Simulation summary

Crystal & Symmetry & Functional & Bulk elastic modulus [GPa] \\
\hline
ordered Sr0.5Ca0.5O2 & C2 & PET-MAD-S 1.6 (machine-learned potential) & 84 \\
BaPdGa & P-6m2 & HSE06 & 44 \\
Cs2PbCl6 & P-3m1 & HISS+SOC & 8 \\
Ba3SiO5 & P-43m & MACE-MPA-0+D3(BJ) (machine-learned potential) & 74 \\